Calculated properties

Within DFT-r2SCAN, AgSb5O13 [Cmcm] is found to have an average Ag Bader charge of 0.79 e, an average Sb Bader charge of 3.11 e and an average O Bader charge of -1.26 e.